Computed values

ZrNBr on TiNBr by HSE06 with r²SCAN's spin-orbit shift → computed Eg(TiNBr) 1.60 eV, computed Eg(ZrNBr) 2.58 eV